Formula  Space group  Functional  Bulk elastic modulus [GPa]
tetragonal Hf4TiSnSi2O16  P-4m2  DFT (LDA)  230
trigonal PdPtTe2  P-3m1  PET-OMAD-S (machine-learned potential)  115
monoclinic RuPtGeSi  P2_1  DFT-PBE  189
monoclinic Bi4AsSe4Br  C2/m  PET-OMat-S+D3(BJ) (machine-learned potential)  35